compound & symmetry & theory & remark & result \\
\hline
intermetallic Ti₄Fe₃Co & R3̄m, no. 166 & r2SCAN & - & highest magnetic moment on any atom 1.27 Bohr magnetons; magnetic polarization J 0.13 T; absolute value of the spin polarization at E_F 57 % \\
nickel gallium carbide Ni₅Ga₂C & Cmmm, no. 65 & r2SCAN & the magnetic order is undecided & highest magnetic moment on any atom 0.07 Bohr magnetons; magnetic polarization J 0.01 T; absolute value of the spin polarization at E_F 1 %; FM stabilisation energy against the most favourable competing order 0.0 meV per magnetic atom \\